Simulation summary

Formula; Method; Closest Cu separation at the energetically most favourable adsorption site [Å]; Height above the topmost atom of the clean surface at the most stable adsorption site [Å]; Bader charge in the most favourable adsorption site [e]; Absolute Hirshfeld spin moment of the adatom at its most stable site [μB]; Energy cost of moving from the fcc to the hcp hollow [eV]
single Pt atom adsorbed on the Cu(111) surface at a biaxial tensile strain of 1.5%; r²SCAN+rVV10; 2.40; 1.81; -0.50; 0.00; 0.056